Relaxed structures from a DFT study of S on P's site next to a vacancy of In in InP (F-43m)

They can include metastable forms and reference structures, such as a clean host or a free molecule. Learned potentials proposed many of the starting structures, and made any amorphous part.

A periodic cell (In127P127S, charge -2), relaxed in HSE06:
255
Lattice="-11.8044 11.8044 11.8044 11.8044 -11.8044 11.8044 11.8044 11.8044 -11.8044" pbc="T T T"
P 10.327 13.276 -10.328
P 13.276 7.376 -7.378
P 10.323 10.322 -7.376
In 8.826 8.827 -5.928
In 14.751 8.853 -5.901
In 11.798 11.798 -5.903
In 8.847 14.744 -5.902
P 10.323 7.378 -4.432
P 7.373 10.319 -4.436
P 10.328 13.277 -4.426
In 8.842 5.893 -2.967
In 14.753 5.899 -2.95
In 5.882 8.831 -2.985
In 11.798 8.852 -2.957
In 2.951 11.804 -2.951
In 8.846 11.795 -2.959
In 5.904 14.748 -2.956
In 2.953 17.708 -2.95
P 4.426 4.426 -1.489
P 10.327 4.427 -1.478
P 16.232 4.422 -1.477
P 1.477 7.374 -1.478
P 7.37 7.377 -1.488
P 13.279 7.379 -1.476
P 4.429 10.321 -1.484
P 10.328 10.329 -1.478
P 1.474 13.28 -1.475
P 7.38 13.278 -1.477
P 4.43 16.229 -1.477
In 8.858 2.943 -0.003
In 14.759 2.939 0.002
In 2.954 2.952 -0.011
In 5.9 5.897 -0.011
In 11.803 5.901 -0.003
In 17.704 5.901 0.002
In 2.951 8.852 -0.003
In 8.847 8.852 -0.01
In -0.007 11.81 0.007
In 5.904 11.799 -0.007
In 2.951 14.756 0.002
P 4.428 1.473 1.472
P 10.336 1.466 1.473
P 16.231 1.461 1.475
P 1.477 4.424 1.474
P 7.379 4.424 1.472
P 13.281 4.424 1.474
P 19.183 4.422 1.474
P -1.476 7.377 1.475
P 4.428 7.375 1.474
P 10.327 7.379 1.472
P 1.475 10.328 1.475
P 7.38 10.329 1.476
P 4.43 13.278 1.474
P 1.472 16.23 1.476
P 1.473 22.134 1.472
In 2.949 0 2.949
In 20.647 -0.017 2.943
In 17.704 2.939 2.947
In 8.852 5.903 2.949
In 11.807 8.863 2.945
In 8.869 11.814 2.943
In 5.913 14.757 2.947
In -0.011 20.654 2.945
In 5.905 -2.952 2.951
In 11.802 -2.95 2.957
In 8.853 -0.001 2.951
In 14.753 -0.025 2.953
In -0.001 2.948 2.951
In 11.804 2.947 2.951
In 5.9 2.952 2.951
In -2.952 5.899 2.953
In 2.951 5.901 2.953
In 14.755 5.903 2.951
In -0.001 8.853 2.956
In 5.904 8.853 2.951
In 2.953 11.804 2.953
In -0.011 14.757 2.955
In 2.949 17.706 2.951
P 4.426 -1.476 4.426
P 10.325 -1.473 4.434
P 16.231 -1.518 4.397
P 1.475 1.474 4.429
P 7.376 1.476 4.428
P 13.282 1.472 4.424
P 19.174 1.463 4.427
P -1.477 4.422 4.429
P 4.426 4.426 4.43
P 10.328 4.426 4.426
P 16.232 4.424 4.425
P -4.426 7.379 4.427
P 1.475 7.376 4.43
P 7.378 7.377 4.429
P 13.28 7.38 4.426
P -1.48 10.332 4.424
P 4.43 10.329 4.429
P 10.334 10.333 4.428
P 1.473 13.278 4.427
P 7.389 13.286 4.427
P -1.487 16.23 4.425
P 4.428 16.228 4.425
S 13.246 -4.393 4.46
In 5.905 -5.903 5.902
In 11.802 -5.897 5.904
In 8.847 -2.95 5.904
In 14.75 -2.95 5.904
In 5.895 0.006 5.909
In 11.802 0.005 5.904
In 17.687 -0.034 5.881
In 14.755 2.947 5.902
In 2.947 2.952 5.913
In 8.846 2.957 5.909
In -5.9 5.901 5.903
In 0.003 5.895 5.913
In 5.9 5.905 5.913
In 11.803 5.906 5.903
In 2.957 8.849 5.913
In -2.946 8.852 5.908
In 8.858 8.858 5.902
In -5.898 11.821 5.902
In 0 11.798 5.908
In 5.912 11.809 5.902
In -2.969 14.75 5.902
In 2.951 14.752 5.903
In -0.011 17.699 5.899
P 16.231 -4.457 7.336
P 4.426 -4.428 7.378
P 10.325 -4.421 7.381
P 1.478 -1.473 7.381
P 7.374 -1.473 7.381
P 13.272 -1.473 7.381
P 4.427 1.48 7.386
P 10.325 1.478 7.381
P 16.233 1.466 7.37
P -4.424 4.427 7.379
P 1.477 4.426 7.388
P 7.372 4.425 7.386
P 13.28 4.426 7.378
P -7.375 7.379 7.379
P -1.471 7.378 7.383
P 4.426 7.375 7.388
P 10.325 7.374 7.381
P -4.425 10.329 7.378
P 1.474 10.322 7.383
P 7.379 10.328 7.379
P -1.477 13.277 7.378
P 4.425 13.276 7.379
P -4.439 16.24 7.363
P 1.473 16.227 7.379
In 14.753 -5.901 8.829
In 11.804 8.858 8.848
In 8.861 11.81 8.845
In -5.898 14.75 8.831
In 5.909 14.752 8.848
In 8.853 -5.903 8.853
In 5.895 -2.946 8.86
In 11.802 -2.95 8.859
In 2.942 0.015 8.869
In 8.843 0.009 8.863
In 0 2.946 8.871
In 5.879 2.972 8.885
In 11.797 2.957 8.86
In -2.936 5.893 8.864
In 2.954 5.897 8.89
In 8.837 5.91 8.869
In 0.025 8.827 8.881
In -5.892 8.852 8.859
In 5.906 8.852 8.871
In -2.943 11.795 8.86
In 2.958 11.787 8.864
In 0 14.744 8.859
P 10.336 -7.381 10.32
P 7.376 -4.427 10.33
P 4.427 -1.468 10.334
P 10.325 -1.473 10.332
P 1.488 1.493 10.347
P 7.372 1.48 10.334
P -1.462 4.436 10.341
P 10.32 4.425 10.334
P -4.415 7.377 10.336
P 7.359 7.364 10.347
P 13.277 7.377 10.328
P -7.379 10.329 10.326
P -1.467 10.319 10.334
P 4.416 10.314 10.341
P 10.327 10.328 10.327
P -4.426 13.278 10.326
P 1.475 13.267 10.336
P 7.378 13.276 10.328
P 4.422 4.43 10.363
P 1.483 7.369 10.36
In 8.858 -8.857 11.798
In 11.804 -5.903 11.801
In 2.947 -2.941 11.807
In 8.846 -2.945 11.811
In 0 0.017 11.8
In 5.879 0.031 11.827
In -2.929 2.946 11.8
In 8.821 2.972 11.827
In -5.892 5.897 11.807
In 11.793 5.905 11.807
In -2.918 8.831 11.824
In -8.853 8.853 11.802
In 8.835 8.852 11.8
In -5.896 11.799 11.802
In 0.021 11.77 11.824
In 5.906 11.781 11.8
In 2.872 3.042 11.896
In 0.112 5.795 11.879
In 5.81 5.979 11.896
In 3.057 8.74 11.879
P 4.426 -4.424 13.28
P 1.477 -1.466 13.28
P 7.372 -1.468 13.279
P -1.462 1.487 13.29
P 4.422 1.509 13.284
P 10.32 1.48 13.279
P -4.414 4.426 13.28
P 7.343 4.43 13.284
P -1.434 7.348 13.28
P -7.377 7.375 13.278
P 10.318 7.375 13.28
P -4.419 10.32 13.277
P 1.505 10.286 13.279
P 7.365 10.314 13.29
P 1.654 4.597 13.451
P 4.255 7.197 13.451
In 0.112 3.025 14.649
In 5.827 8.74 14.649
In 5.9 -2.941 14.759
In 2.954 0.036 14.752
In 8.837 0.015 14.764
In 5.81 3.042 14.834
In -2.927 5.903 14.758
In 8.816 5.897 14.752
P 4.255 4.598 16.051
P 4.426 -1.466 16.229
P 1.483 1.505 16.223
P 7.359 1.493 16.218
P -1.434 4.426 16.202
P -4.425 7.374 16.229
P 7.346 7.369 16.223
In 3.057 3.025 17.594
In 5.827 5.794 17.594
In 2.957 -2.941 17.703
In 0.025 0.026 17.681
In -2.918 2.97 17.685
P 1.504 4.425 19.14
P 1.474 -1.471 19.177
P -1.467 1.479 19.173
P 4.416 1.487 19.168
P -4.418 4.423 19.175
In 2.959 0.01 20.641
In 0.02 2.97 20.624
P 1.475 1.482 22.121
In 0 0.005 23.598

A periodic cell (In127P127S, net moment 2 μB), relaxed in DD-r2SCAN (10.3% exact exchange):
255
Lattice="-11.784 11.784 11.784 11.784 -11.784 11.784 11.784 11.784 -11.784" pbc="T T T"
In 11.785 8.84 -8.84
In 8.839 11.786 -8.839
P 7.366 7.364 -7.366
P 10.31 10.313 -7.365
In 5.893 5.891 -5.892
In 8.84 8.835 -5.893
In 8.815 14.734 -5.907
P 7.365 4.418 -4.419
P 13.257 4.42 -4.419
P 4.419 7.362 -4.417
P 10.313 7.364 -4.419
P 7.364 10.307 -4.419
S 7.347 16.186 -4.415
In 5.869 14.708 -2.982
In 5.888 2.948 -2.945
In 2.943 5.892 -2.943
In 8.836 5.891 -2.945
In 14.73 5.893 -2.947
In 5.891 8.835 -2.944
In 11.787 8.838 -2.947
In 8.841 11.779 -2.95
P 1.474 1.474 -1.471
P 7.364 1.477 -1.474
P 13.262 1.479 -1.477
P 19.153 1.477 -1.474
P 4.413 4.419 -1.468
P 10.312 4.42 -1.474
P 16.206 4.423 -1.474
P 1.47 7.364 -1.47
P 7.361 7.363 -1.469
P 13.261 7.368 -1.471
P 4.415 10.308 -1.472
P 10.311 10.311 -1.475
P 7.359 13.268 -1.499
P 4.429 16.198 -1.499
In -0.001 0.006 0.006
In 5.893 0.003 -0.005
In 8.837 2.948 -0.001
In 14.731 2.95 -0.005
In 2.938 2.95 0.01
In -0.004 5.894 0.008
In 5.882 5.894 0.008
In 11.785 5.893 -0.001
In 2.941 8.836 0.008
In 8.836 8.838 -0.001
In -0.003 11.78 0.008
In 5.887 11.79 -0.01
In 2.952 14.726 -0.01
In 8.811 14.74 -0.011
In 5.901 17.649 -0.011
In -0.001 17.675 -0.001
P 1.476 -1.473 1.471
P 13.26 -1.469 1.471
P 19.15 -1.47 1.473
P -1.471 1.482 1.483
P 4.418 1.472 1.472
P 10.312 1.474 1.468
P 16.201 1.471 1.466
P 1.462 4.42 1.487
P 7.364 4.421 1.472
P 13.259 4.42 1.473
P -1.474 7.365 1.484
P 4.405 7.361 1.486
P 10.312 7.366 1.472
P 1.467 10.305 1.481
P 7.361 10.317 1.464
P -1.478 13.243 1.486
P 4.418 13.257 1.471
P 1.478 16.2 1.464
P 7.362 16.2 1.482
P -1.472 19.15 1.472
In 2.942 0.005 2.947
In 8.841 0.005 2.944
In 14.73 0 2.943
In 5.89 2.949 2.944
In 11.78 2.948 2.942
In 17.673 2.943 2.933
In 8.836 5.895 2.946
In 14.732 5.894 2.945
In 5.886 8.842 2.943
In 11.785 8.84 2.944
In 2.943 11.781 2.947
In 8.834 11.787 2.94
In 0.003 14.725 2.943
In -2.944 17.674 2.946
In 2.949 17.673 2.94
In 11.793 -2.936 2.952
In -0.019 2.965 2.976
In -2.949 5.89 2.957
In 2.92 5.898 2.973
In -0.003 8.836 2.971
In -2.94 11.758 2.973
In 5.886 14.725 2.952
P 13.259 -4.421 4.42
P 4.42 -1.473 4.412
P 10.309 -1.471 4.42
P 16.199 -1.48 4.414
P 1.47 1.479 4.422
P 7.363 1.475 4.417
P 13.249 1.47 4.414
P 19.134 1.47 4.416
P 4.42 4.422 4.417
P 10.309 4.421 4.418
P 16.199 4.405 4.416
P 7.363 7.369 4.416
P 13.258 7.365 4.419
P 4.414 10.308 4.42
P 10.311 10.315 4.414
P -4.417 13.258 4.417
P 1.47 13.253 4.42
P 7.364 13.255 4.42
P -1.469 16.202 4.416
P 4.416 16.202 4.42
P 1.476 19.15 4.414
P -1.482 4.447 4.461
P 1.437 7.35 4.457
P -4.391 7.356 4.461
P -1.489 10.275 4.457
In 5.891 -5.891 5.891
In 11.784 -5.893 5.891
In 2.943 -2.94 5.889
In 8.837 -2.945 5.891
In 14.73 -2.95 5.894
In -0.011 0.013 5.891
In 5.891 0.001 5.89
In 11.78 0.001 5.894
In 17.672 -0.015 5.885
In 8.836 2.948 5.892
In 14.714 2.943 5.885
In 2.942 2.959 5.892
In 5.889 5.897 5.893
In 11.78 5.894 5.891
In 17.679 5.87 5.877
In 2.929 8.837 5.892
In 8.836 8.841 5.889
In -5.88 11.781 5.892
In -0.001 11.767 5.892
In 5.887 11.781 5.893
In -2.942 14.727 5.893
In 2.942 14.725 5.893
In 0.002 17.675 5.889
In -0.101 5.979 6.012
In -2.859 8.737 6.012
P 16.185 1.456 7.345
P 1.472 4.443 7.346
P -4.396 10.311 7.347
P 7.364 -7.366 7.363
P 13.257 -7.366 7.364
P 4.417 -4.415 7.363
P 10.309 -4.421 7.364
P 1.466 -1.464 7.361
P 7.363 -1.472 7.364
P 13.252 -1.477 7.364
P -1.495 1.493 7.364
P 4.417 1.476 7.361
P 10.308 1.473 7.367
P 7.364 4.42 7.365
P 13.253 4.419 7.365
P -7.346 7.344 7.364
P 4.415 7.366 7.363
P 10.309 7.368 7.365
P 1.459 10.297 7.373
P 7.366 10.312 7.365
P -7.362 13.256 7.361
P -1.472 13.253 7.363
P 4.414 13.253 7.367
P -1.651 7.188 7.603
In 11.784 -8.837 8.838
In 8.836 -5.893 8.839
In 5.892 -2.945 8.838
In 11.78 -2.949 8.841
In 2.948 0.002 8.835
In 8.837 -0.002 8.841
In 14.721 -0.009 8.841
In 5.893 2.943 8.839
In 11.78 2.945 8.84
In 0.017 2.963 8.801
In 2.942 5.892 8.843
In 8.837 5.891 8.839
In 14.725 5.895 8.834
In -0.07 8.768 8.761
In 5.889 8.836 8.834
In 11.783 8.842 8.837
In -5.876 8.855 8.802
In -8.836 11.787 8.835
In -2.946 11.78 8.843
In 2.934 11.773 8.834
In 8.839 11.785 8.837
In -0.002 14.728 8.834
In 5.889 14.728 8.836
P 10.312 -7.364 10.312
P 7.366 -4.417 10.312
P 4.419 -1.471 10.313
P 10.309 -1.475 10.314
P 1.469 1.479 10.304
P 7.364 1.468 10.316
P 13.253 1.47 10.312
P 4.423 4.418 10.31
P 10.308 4.415 10.315
P 1.481 7.397 10.291
P 7.365 7.367 10.31
P 13.256 7.366 10.309
P -7.359 10.307 10.304
P -1.442 10.32 10.291
P 4.425 10.316 10.307
P 10.313 10.316 10.313
P -1.395 4.38 10.372
P -4.459 7.444 10.372
In 8.84 -8.836 11.785
In 5.893 -5.89 11.785
In 2.952 -2.946 11.79
In 8.84 -2.95 11.792
In 0 0.004 11.778
In 5.896 -0.008 11.794
In 2.948 2.948 11.779
In 8.839 2.936 11.792
In 0.031 5.946 11.78
In 5.894 5.891 11.783
In -8.835 8.839 11.778
In 2.949 8.845 11.776
In 8.838 8.84 11.783
In -2.893 8.87 11.78
In 0.007 11.788 11.776
In 5.895 11.786 11.779
P -1.478 1.482 13.243
P -7.357 7.36 13.243
P 7.366 -7.363 13.257
P 4.428 -4.416 13.267
P 1.473 -1.469 13.255
P 7.365 -1.484 13.271
P 4.418 1.472 13.256
P 1.474 4.423 13.251
P 7.367 4.419 13.256
P -1.462 7.376 13.266
P 4.42 7.367 13.252
P -4.415 10.313 13.251
In 2.95 -0.003 14.731
In 5.895 2.945 14.728
In -0.001 2.951 14.722
In -2.94 5.898 14.728
In 2.951 5.895 14.728
In -5.888 8.837 14.722
In 5.894 8.834 14.726
In 5.911 -2.964 14.76
P 4.424 -1.475 16.206
P 1.472 1.475 16.196
P -1.473 4.419 16.2
P 4.42 4.418 16.201
P -4.42 7.365 16.2
In 2.959 -2.956 17.675
In 0.005 -0.002 17.673
In -2.945 2.945 17.675
In 2.947 2.945 17.674
P 1.481 -1.479 19.145
P -1.469 1.471 19.147

A periodic cell (In127P127S, charge -1, net moment 1 μB), relaxed in DD-r2SCAN (10.3% exact exchange):
255
Lattice="-11.784 11.784 11.784 11.784 -11.784 11.784 11.784 11.784 -11.784" pbc="T T T"
In 11.786 8.841 -8.839
P 7.365 7.365 -7.365
P 13.255 7.365 -7.365
P 10.309 10.315 -7.365
In 5.893 5.889 -5.89
In 11.783 5.891 -5.893
In 8.838 8.84 -5.892
In 8.817 14.741 -5.919
In 5.891 17.667 -5.892
P 13.253 4.418 -4.416
P 4.419 7.365 -4.418
P 10.31 7.366 -4.418
P 7.365 10.315 -4.419
S 7.35 16.177 -4.433
In 5.865 14.741 -2.966
In 2.946 5.89 -2.943
In 8.837 5.889 -2.946
In 14.727 5.893 -2.948
In 5.891 8.84 -2.945
In 11.783 8.843 -2.946
In 8.837 11.794 -2.946
In 2.959 17.676 -2.949
P 19.151 1.476 -1.475
P 4.418 4.415 -1.472
P 10.31 4.416 -1.473
P 16.2 4.42 -1.473
P 1.473 7.366 -1.472
P 7.366 7.366 -1.473
P 13.257 7.369 -1.47
P 4.418 10.315 -1.474
P 10.309 10.319 -1.474
P 1.476 13.265 -1.47
P 7.359 13.282 -1.496
P 4.449 16.234 -1.471
P 1.481 19.15 -1.473
In 0.003 0.005 0.003
In 2.941 2.944 0.006
In 8.833 2.935 -0.006
In 14.72 2.942 -0.008
In -0.003 5.896 0.007
In 5.89 5.891 0
In 11.782 5.892 -0.002
In 2.944 8.841 0.003
In 8.837 8.843 0
In 0.002 11.789 0.003
In 5.889 11.803 -0.011
In 2.969 14.75 -0.017
In 8.792 14.767 0.007
In 0.006 17.68 -0.002
P 1.474 -1.472 1.471
P 13.254 -1.473 1.47
P 19.148 -1.472 1.471
P -1.471 1.481 1.477
P 4.419 1.47 1.47
P 10.311 1.466 1.466
P 16.197 1.471 1.466
P 1.466 4.418 1.479
P 7.367 4.418 1.469
P 13.256 4.42 1.473
P -1.474 7.366 1.482
P 4.418 7.365 1.472
P 10.313 7.37 1.474
P 1.47 10.312 1.474
P 7.363 10.324 1.464
P -1.478 13.247 1.484
P 4.419 13.265 1.471
P 1.479 16.202 1.467
P -1.472 19.15 1.473
P 4.421 19.144 1.468
In 2.942 0.005 2.947
In 8.831 -0.013 2.929
In 14.723 -0.002 2.94
In 20.622 0.002 2.94
In 5.892 2.943 2.942
In 11.775 2.942 2.937
In 17.669 2.947 2.933
In 8.835 5.893 2.944
In 14.73 5.893 2.947
In 5.889 8.846 2.941
In 11.79 8.841 2.949
In 2.946 11.789 2.943
In 8.836 11.794 2.943
In 0.005 14.728 2.942
In 5.891 14.745 2.943
In -2.944 17.674 2.947
In 2.952 17.681 2.939
In -0.017 2.966 2.969
In -2.95 5.892 2.96
In 2.938 5.897 2.953
In -0.001 8.844 2.964
In -2.939 11.761 2.973
P 13.253 -4.416 4.417
P 4.417 -1.47 4.418
P 10.307 -1.47 4.421
P 16.199 -1.475 4.416
P 1.47 1.481 4.42
P 7.367 1.469 4.413
P 13.25 1.471 4.414
P 19.135 1.47 4.409
P 4.424 4.421 4.413
P 10.31 4.42 4.416
P 16.201 4.411 4.418
P 1.467 7.36 4.422
P 7.363 7.37 4.415
P 13.266 7.37 4.425
P 4.417 10.314 4.418
P 10.312 10.317 4.416
P -4.422 13.245 4.427
P 1.469 13.254 4.42
P 7.361 13.263 4.418
P -1.472 16.199 4.419
P 4.412 16.205 4.424
P -1.472 4.45 4.45
P -4.39 7.358 4.462
P -1.489 10.278 4.451
In 5.891 -5.886 5.887
In 11.786 -5.893 5.891
In 2.94 -2.938 5.89
In 8.833 -2.948 5.887
In 14.726 -2.948 5.891
In -0.012 0.019 5.89
In 5.89 0.003 5.889
In 11.777 0.001 5.892
In 17.671 -0.004 5.888
In 8.834 2.945 5.888
In 14.716 2.947 5.886
In 2.942 2.961 5.892
In 5.886 5.898 5.892
In 11.784 5.895 5.889
In 2.929 8.844 5.89
In 8.837 8.841 5.89
In -5.866 11.749 5.919
In -0.002 11.765 5.891
In 5.888 11.787 5.891
In -2.943 14.719 5.895
In 2.941 14.727 5.893
In -0.072 6.007 5.974
In -2.849 8.736 6.021
P 1.473 4.45 7.334
P 7.362 -7.364 7.364
P 4.414 -4.414 7.364
P 10.31 -4.419 7.364
P 1.463 -1.46 7.363
P 7.363 -1.471 7.365
P 13.254 -1.472 7.365
P -1.497 1.498 7.359
P 4.418 1.479 7.362
P 10.308 1.476 7.367
P 16.192 1.47 7.352
P 7.363 4.42 7.363
P 13.254 4.423 7.366
P -7.323 7.358 7.395
P 4.411 7.367 7.363
P 10.311 7.368 7.365
P -4.406 10.269 7.378
P 1.456 10.295 7.375
P 7.364 10.313 7.364
P -7.357 13.245 7.363
P -1.476 13.246 7.366
P 4.412 13.253 7.368
P -4.419 16.199 7.366
P -1.624 7.163 7.561
In 8.837 -5.893 8.838
In 5.889 -2.943 8.838
In 11.781 -2.946 8.84
In 2.942 0.01 8.837
In 8.836 -0.001 8.84
In 14.723 0.002 8.839
In 5.891 2.946 8.84
In 11.783 2.949 8.839
In 0.006 2.983 8.793
In 2.932 5.895 8.844
In 8.837 5.891 8.838
In -0.095 8.762 8.752
In 5.886 8.836 8.834
In 11.791 8.837 8.84
In -8.812 11.761 8.846
In -2.943 11.751 8.842
In 2.928 11.771 8.831
In 8.839 11.783 8.837
In -5.89 14.719 8.842
In -0.006 14.719 8.834
In 5.887 14.729 8.835
In -5.764 8.736 8.936
P -4.224 7.163 10.161
P 10.315 -7.365 10.31
P 7.364 -4.416 10.311
P 4.415 -1.467 10.312
P 10.311 -1.471 10.315
P 1.46 1.492 10.299
P 7.363 1.471 10.316
P 4.419 4.422 10.31
P 10.309 4.419 10.316
P 1.469 7.396 10.29
P 7.363 7.365 10.31
P -7.334 10.278 10.296
P -1.477 10.278 10.307
P 4.42 10.314 10.308
P 10.314 10.313 10.312
P -10.301 13.247 10.307
P -4.419 13.246 10.309
P 1.465 13.25 10.311
P -1.403 4.382 10.382
In -5.811 6.007 11.713
In -3.033 8.762 11.69
In 8.838 -8.835 11.784
In 5.888 -5.889 11.785
In 2.948 -2.943 11.791
In 8.839 -2.947 11.792
In -0.005 0.017 11.78
In 5.893 -0.005 11.795
In 8.839 2.941 11.792
In 2.94 2.954 11.782
In 5.891 5.891 11.787
In 0.006 5.962 11.791
In -8.821 8.844 11.784
In 2.938 8.841 11.773
In 8.839 8.838 11.782
In -5.894 11.765 11.783
In -0.022 11.756 11.763
In 5.891 11.785 11.778
P -1.485 1.492 13.245
P -4.41 10.295 13.24
P 7.365 -7.361 13.255
P 4.425 -4.414 13.266
P 1.47 -1.463 13.254
P 7.363 -1.482 13.271
P 4.413 1.475 13.257
P 1.466 4.431 13.251
P 7.364 4.416 13.261
P -4.451 4.45 13.258
P -1.495 7.396 13.253
P 4.416 7.368 13.254
In 2.953 -0.006 14.738
In 5.895 2.937 14.737
In -0.003 2.954 14.725
In -2.941 5.895 14.716
In 2.946 5.894 14.73
In -5.895 8.844 14.714
In -0.012 8.841 14.723
In 5.89 8.836 14.727
In 5.912 -2.967 14.765
P 4.426 -1.479 16.211
P 1.472 1.475 16.198
P -1.474 4.422 16.204
P 4.418 4.417 16.203
P -4.422 7.367 16.196
In 2.98 -2.967 17.697
In 0.01 -0.005 17.678
In -2.944 2.946 17.676
In 2.952 2.937 17.679
P 1.486 -1.482 19.148
P -1.468 1.471 19.148
P 1.476 4.416 19.148
In 0.007 2.941 20.624
